Au4Ti (#62), -0.75% biaxial strain in the (001) plane / r2SCAN meta-GGA / longest Au–neighbour distance in the first coordination sphere 2.982 angstrom / perpendicular strain ε⊥ along the (001) normal 0.725 %
AuLaO2 (#58) / HSE06 hybrid DFT / longest Au–neighbour distance in the first coordination sphere 2.000 angstrom
AuEu (#63), -0.8% biaxial strain in the (001) plane / DFT (PBEsol) / longest Au–neighbour distance in the first coordination sphere 3.141 angstrom / perpendicular strain ε⊥ along the (001) normal 0.902 %
Au3Co3Fe (#8), -3% uniaxial strain along [100] / DFT (PBEsol) / longest Au–neighbour distance in the first coordination sphere 2.879 angstrom / strain averaged over the two transverse directions 1.329 %
Sn4CuAg4Au (#6), -2% biaxial strain in the (001) plane / DFT (PBEsol) / longest Au–neighbour distance in the first coordination sphere 3.046 angstrom / perpendicular strain ε⊥ along the (001) normal 3.261 %
In2AuNi2Cu (#65), +3% uniaxial strain along [001] / r2SCAN meta-GGA / longest Au–neighbour distance in the first coordination sphere 3.602 angstrom / strain averaged over the two transverse directions -0.636 %
Au2CaGeS2Se2 (#5), -1.2% biaxial strain in the (100) plane / HSE06+D3 / longest Au–neighbour distance in the first coordination sphere 2.429 angstrom / perpendicular strain ε⊥ along the (100) normal 1.641 %
Au2Ag5 (#12), +2% biaxial strain in the (100) plane / r2SCAN meta-GGA / longest Au–neighbour distance in the first coordination sphere 3.009 angstrom / perpendicular strain ε⊥ along the (100) normal -2.477 %
Au2Ca5 (#15), -3.6% uniaxial strain along [010] / r2SCAN meta-GGA / longest Au–neighbour distance in the first coordination sphere 3.656 angstrom / strain averaged over the two transverse directions 1.237 %
Cu2Au8Mn (#12), +1.5% biaxial strain in the (100) plane / DFT (PBEsol) / longest Au–neighbour distance in the first coordination sphere 3.039 angstrom / perpendicular strain ε⊥ along the (100) normal -2.356 %
Mn5Au6 (#71), at 16 GPa / DFT (PBEsol) / longest Au–neighbour distance in the first coordination sphere 2.784 angstrom / volume change -9.228 %
AuAg2Pt3Mg6Ba3 (#42) / r2SCAN meta-GGA / longest Au–neighbour distance in the first coordination sphere 2.877 angstrom